Calculated properties

C (Fd-3m), nitrogen on a lattice site next to beryllium on a lattice site, energetically preferred configuration in each charge state by HSE => change in formation energy at a hydrostatic volume change of -1.5% (charge +1, Fermi level at the valence band top) 154 meV, change in formation energy at a hydrostatic volume change of +1.5% (charge +1, Fermi level at the valence band top) -155 meV, change in formation energy at -1% strain under uniaxial stress along [110] in the most favourable orientation (charge +1, Fermi level at the valence band top) 106 meV, change in formation energy at +1% strain under uniaxial stress along [110] in the most favourable orientation (charge +1, Fermi level at the valence band top) -57 meV